DFT results

DFT-r2SCAN predicts that MgZn2S3 (C222) (remark: doubtful: it includes the strain energy of another functional's geometry) has a ΔE vs. I$\bar{4}$m2 order of 0.878 meV atom⁻¹.